Calculated properties

| Crystal | Space group | Method | Energy relative to the composition-weighted average of AgGaTe2 and AgGaSe2 in their P-4m2 forms [meV/atom] |
|---|---|---|---|
| AgGaTeSe | I212121 | r2SCAN | 7.506 |